With vdW-DF3-opt1, we obtain for C4 K1 N4 Na3 (Fmm2) a volume of 16.8 Å³/atom.
Calculations on Pt2 Ru1 (I4/mmm) with r2SCAN meta-GGA yield a ρλ figure of merit for basal-plane transport of 4.179 10⁻¹⁶ Ω m² and a ρ0λ along c of 6.411 10⁻¹⁶ Ω m².
Calculations on Cd1 Hg1 Mg1 Te4 Zn1 (Pm) with r2SCAN meta-GGA yield an average electron effective mass of 0.10 m_0.
With r2SCAN meta-GGA, we obtain for Li1 Te2 Y1 (P-3m1) a direction-averaged lattice contribution to the thermal conductivity at room temperature of 1.604 W/(m K), a κL perpendicular to c at room temperature of 1.941 W/(m K), a lattice thermal conductivity in the c direction at room temperature of 0.930 W/(m K) and a directionally averaged lattice thermal conductivity at room temperature without isotope scattering of 1.614 W/(m K).